{"formula": "HfZrAg", "sg": "I4mm", "case": "Ti on the Zr site (Ti_{Zr}), 1 of 9 replaced", "xc": "HSE06", "mean density of states in a window of roughly ±0.4 eV centred on EF [states/eV per atom]": 0.373}
{"formula": "Sc4CoPd2Zn", "sg": "R-3m", "case": "neutral missing Sc atom (V_{Sc}) (next to 3 Co, 4 Pd, 6 Sc and 1 Zn), 32 atoms/cell", "xc": "HSE06", "mean density of states in a window of roughly ±0.4 eV centred on EF [states/eV per atom]": 0.443}
{"formula": "Sc3Ru2Ni", "sg": "P4/mmm", "xc": "HSE06", "mean density of states in a window of roughly ±0.4 eV centred on EF [states/eV per atom]": 0.372}
{"formula": "Ti2V2AlN3", "sg": "P63/mmc", "case": "O on the N site (O_{N}) (next to 6 Ti), doped with 16.7% oxygen", "xc": "OFR2", "mean density of states in a window of roughly ±0.4 eV centred on EF [states/eV per atom]": 0.535}
{"formula": "L10 MnAl", "case": "Lu on the Mn site (Lu_{Mn}), 1 of 16 replaced", "xc": "HSE06", "mean density of states in a window of roughly ±0.4 eV centred on EF [states/eV per atom]": 0.385, "spin polarisation in the vicinity of the Fermi level [%]": -37.52, "largest single-site spin moment (m_max) [μB]": 3.917}
{"formula": "PtNiSi", "sg": "P4/nmm", "case": "Ge substituting for Si, 1 in 8", "xc": "HSE03", "mean density of states in a window of roughly ±0.4 eV centred on EF [states/eV per atom]": 0.115}
{"formula": "TaNiSi", "sg": "P-62m", "case": "As substituting for Si (next to 3 Ni and 6 Ta), 16.7% As", "xc": "optB88-vdW", "mean density of states in a window of roughly ±0.4 eV centred on EF [states/eV per atom]": 0.697}
{"formula": "YbPd2Si2", "sg": "I4/mmm", "case": "neutral missing Si atom (V_{Si}), 25 atoms/cell", "xc": "MS-B86bl", "mean density of states in a window of roughly ±0.4 eV centred on EF [states/eV per atom]": 0.495}
{"formula": "HfTaGe", "sg": "I4/mmm", "xc": "HSE06", "mean density of states in a window of roughly ±0.4 eV centred on EF [states/eV per atom]": 0.338}
{"formula": "Hf3WAl8", "sg": "R3m", "xc": "PBEsol", "mean density of states in a window of roughly ±0.4 eV centred on EF [states/eV per atom]": 0.485}
{"formula": "Ta2Pt2SiGe", "sg": "Pmn21", "xc": "optPBE-vdW", "mean density of states in a window of roughly ±0.4 eV centred on EF [states/eV per atom]": 0.532}
{"formula": "CrRu2Co", "sg": "P4/mmm", "case": "neutral missing Cr atom (V_{Cr}), 32 atoms/cell", "xc": "PBEsol", "mean density of states in a window of roughly ±0.4 eV centred on EF [states/eV per atom]": 1.192, "largest single-site spin moment (m_max) [μB]": 0.000}
{"formula": "V-phase Sc2AlSi2", "xc": "HSE06", "mean density of states in a window of roughly ±0.4 eV centred on EF [states/eV per atom]": 0.266}
{"formula": "WRh3", "sg": "P63/mmc", "case": "Pb on the W site (Pb_{W}), 1 of 6 replaced", "xc": "PBEsol", "mean density of states in a window of roughly ±0.4 eV centred on EF [states/eV per atom]": 0.708}
{"formula": "U2W", "sg": "I4/mmm", "xc": "r²SCAN", "mean density of states in a window of roughly ±0.4 eV centred on EF [states/eV per atom]": 1.944}
{"formula": "Ta2NbRu", "sg": "Fm-3m", "xc": "MVS", "mean density of states in a window of roughly ±0.4 eV centred on EF [states/eV per atom]": 0.649}
{"formula": "NbRh3", "sg": "Pm-3m", "case": "Si substituting for Rh, 8.33% Si", "xc": "r²SCAN", "mean density of states in a window of roughly ±0.4 eV centred on EF [states/eV per atom]": 0.450}
{"formula": "Sr3RhN3", "sg": "P63/m", "case": "Co substituting for Rh, 1 in 4", "xc": "v2-sregTM", "mean density of states in a window of roughly ±0.4 eV centred on EF [states/eV per atom]": 0.614, "spin polarisation in the vicinity of the Fermi level [%]": 4.87, "net magnetic moment of the simulation cell (spin only) [μB]": 2.885, "largest single-site spin moment (m_max) [μB]": 1.872}
{"formula": "V7Mo", "sg": "R-3m", "case": "Ti on the Mo site (Ti_{Mo}), 1 of 4 replaced", "xc": "PBEsol", "mean density of states in a window of roughly ±0.4 eV centred on EF [states/eV per atom]": 1.485}
{"formula": "HfCoGe", "sg": "P4/nmm", "xc": "r²SCAN", "mean density of states in a window of roughly ±0.4 eV centred on EF [states/eV per atom]": 0.611}
{"formula": "Sc2ZrNiCu2Al3", "sg": "Amm2", "xc": "r²SCAN+rVV10+SOC", "mean density of states in a window of roughly ±0.4 eV centred on EF [states/eV per atom]": 0.619}
{"formula": "Ta3Nb2C2N3", "sg": "P3m1", "case": "neutral missing N atom (V_{N}) (next to 6 Ta), 40 atoms/cell", "xc": "HSE06", "mean density of states in a window of roughly ±0.4 eV centred on EF [states/eV per atom]": 0.359}
{"formula": "MoCuAl4", "sg": "P4/mmm", "case": "Cr on the Mo site (Cr_{Mo}), 1 of 4 replaced", "xc": "HSE06", "mean density of states in a window of roughly ±0.4 eV centred on EF [states/eV per atom]": 0.377, "spin polarisation in the vicinity of the Fermi level [%]": 4.68, "largest single-site spin moment (m_max) [μB]": 3.906}
{"formula": "MnFe2Co8Ni", "sg": "Cmm2", "xc": "PBEsol", "remark": "doubtful", "mean density of states in a window of roughly ±0.4 eV centred on EF [states/eV per atom]": 1.240, "spin polarisation in the vicinity of the Fermi level [%]": -36.04, "modulus of rigidity (Hill average) [GPa]": 111.0, "VRH Young's modulus [GPa]": 283.3, "largest single-site spin moment (m_max) [μB]": 2.463, "polycrystalline Poisson's ratio ν (Hill average)": 0.276}